Calculated properties

compound & case & theory & remark & kinetic isotope effect on the reverse rate, hydrogen over deuterium (at 125 °C) & kinetic isotope effect on the reverse rate, hydrogen over deuterium (at 400 °C) \\
\hline
a Ge dangling bond (backed by three Si) near the interface of SiO2 on relaxed Si0.75Ge0.25(001) & 0.5 Å into the Si0.75Ge0.25 from interface 2, total charge 0, reaction: Ge• + NH3 → Ge-NH2 + H & r2SCAN + harmonic transition-state theory & one path at one site in one model; the bonds that change differ from those named; the released atom ends up bonded, not free; the products have a lower arrangement; only H's modes are counted; no tunnelling; not checked against measurements & 2.0 & 1.7 \\